DFT results

compound; space group; system; method; result
CsI4 (1 0 2); P2_1/c; -; r2SCAN+rVV10; ionization energy 5.84 eV
Sc6As2S (3 1 0); C2/m; -; r²SCAN; adsorption energy of the undissociated NH3 molecule with the r²SCAN meta-GGA -0.98 eV
Ba4B11O20F; Cmc2_1; -; r²SCAN; net spin moment 0.00 μB per atom
CoHF3; P2_1/c; -; HSE; calculated Eg (direct) 5.05 eV
HgCd2Se2S; P3m1; -; HSE; formation energy per atom -0.61 eV/atom
PdCdAs4O12; P-31m; -; r²SCAN; V/N 10.8 Å³ per atom
SnIn5Sb3Te; P1; -; r2SCAN+rVV10; bulk modulus B 43 GPa
Sc3Pt2In3; P-62m; -; r²SCAN; bulk modulus B 102 GPa
SnHgCuAgTe4 (1 0 1); I-4; another cut; r²SCAN; surface energy γ 0.39 J m-2
InSb3Se6; P2_1/m; -; r2SCAN+rVV10; "crystallographic density Dx 5.71 g/cm³; decomposition energy (negative if stable) 94 meV/atom; cohesive energy Ec 3.00 eV/atom"
Er3Tb2Ge4; P2_1/c; -; r²SCAN; "modulus of rigidity (G) 40 GPa; E 102 GPa"
VMg4O5; I4/m; -; HSE; formation energy per atom -2.73 eV/atom